Computed values

We ran harmonic transition-state theory on RPBE//rev-vdW-DF2 on the reaction (MeCp)* + O* → cyclo[C(CH2)CHCHCHCH]* + OH* on Ru(0001) and found that its log10(k_f/s⁻¹) at 200 °C, per site at unit coverages is -0.6, its log10(k_f/s⁻¹) at 300 °C, per site at unit coverages is 1.7, its log10(k_f/s⁻¹) at 400 °C, per site at unit coverages is 3.3 and its log10 k_b (s⁻¹ per site, unit coverages) at 300 °C is 4.1. We ran harmonic transition-state theory on optB88-vdW//rev-vdW-DF2 on the reaction of adsorbed N(CH3)2 with adsorbed HCOOH to form adsorbed HN(CH3)2 and HCOO on Mo(110) (remark: the same calculation in rev-vdW-DF2 missed its lab check on barriers) and found that its log10(k_f/s⁻¹) at 200 °C, per site at unit coverages is 5.5, its log10(k_f/s⁻¹) at 300 °C, per site at unit coverages is 6.9, its log10(k_f/s⁻¹) at 400 °C, per site at unit coverages is 7.8 and its log10 k_b (s⁻¹ per site, unit coverages) at 300 °C is 3.7.